Computed values

| crystal | space group | system | theory | computed E_gap [eV] | expt. |
|---|---|---|---|---|---|
| bismuth niobate | P-4m2 | - | HSE06@PBE | 2.18 | BiNbO4 (phase not stated): band gap 3.5 eV |
| AuPd | P4/mmm | on the lattice of AuCu | GGA-PBE | 0.00 | - |